The (11-1) facet of monoclinic Ba3O2Br [P21/m] was studied in r2SCAN, where its surface energy per unit area equals 0.27 J/m2.